Calculated properties

Ru3Ni [Cmmm], on the lattice of Fe3Ni by HSE06 => calculated band gap 0.00 eV
orthorhombic PbTi3 [No. 63] by BEEF-vdW => calculated band gap 0.00 eV
cubic PtCoIrTi [No. 216] by LDA => calculated band gap 0.00 eV
monoclinic Co2Fe3 [No. 15] by HSE06 => calculated band gap 0.00 eV
ZrTi3S8 [C2/m] by HSE06+D3 => calculated band gap 0.80 eV
monoclinic As2SO2 [No. 5], (001) in-plane biaxial strain of +1.5% by r2SCAN+D3(BJ) => calculated band gap 2.76 eV
tetragonal Ir8W [No. 139] by MVS => calculated band gap 0.00 eV
MoRu3 [Pmm2], +2% uniaxial strain along [010] by HSE06 => calculated band gap 0.00 eV
GdPd2P2 [I4/mmm] by HSE06 => calculated band gap 0.00 eV
rhombohedral AuPd2Sr4 [No. 166], R-3m site ordering, fraction of unlike pairs = 100% by LDA => calculated band gap 0.00 eV
cubic AuPt [No. 221] by r²SCAN => calculated band gap 0.00 eV; vs experimental value: Au0.5Pt0.5 (alloy): band gap 0 eV (metallic, no gap)
S [P3221], +1.5% biaxial strain in the (11-20) plane by HSE06+D3 => calculated band gap 3.28 eV; vs experimental value: unstrained S (orthorhombic, Fddd): band gap 2.6 eV